Calculated properties

1. BeMg3SeTeS2 [Cm]: PBEsol theoretical band gap E_g 2.5 eV
2. Cs1 La1 Te2 [No. 160], +2.4% uniaxial strain along [11-20]: HSE06 theoretical band gap E_g 2.3 eV
3. germanium disulphide (GeS2) [No. 122]: DD-RSH-CAM theoretical band gap E_g 4.2 eV; vs observed: GeS2 (amorphous, glass): optical gap = 3.2 eV (approximate)
4. MgLaCuP2 [P3m1], -2.4% biaxial strain in the (11-20) plane, other dimensions held: r2SCANh+SOC theoretical band gap E_g 1.1 eV